{"compound": "O vacancy near the interface of SiO2 on the polar faces of GaN", "system": "2.8 Å into the amorphous SiO2 from interface 2, the N face, (000-1), of GaN against SiO2, total charge 0, reaction: Si-Si + H2 → Si-H + H-Si", "method": "HISS + transition-state theory with a kT/h prefactor", "remark": "one path at one site in one model; not checked against measurements", "log10 of the zero-point-energy-corrected forward reaction frequency in Hz (s⁻¹) at 125 °C": -1.5, "log10 of the zero-point-energy-corrected forward reaction frequency in Hz (s⁻¹) at 400 °C": 4.6, "log10 of the ZPE-corrected reverse rate constant in s⁻¹ at 125 °C": -27.2, "log10 of the ZPE-corrected reverse rate constant in s⁻¹ at 400 °C": -10.6}